First-principles data

At the r2SCAN level, orthorhombic GePt8Ti2 in Immm, No. 71 shows a states at Fermi level with spin-orbit coupling of 0.23 per eV per atom.

According to r²SCAN+U, trigonal CoO6PuZn in P-31c, No. 163 has an energy above hull of 123 meV/atom, a density of 7.83 g/cm³ and a formation energy with spin-orbit coupling of -1.925 eV/atom.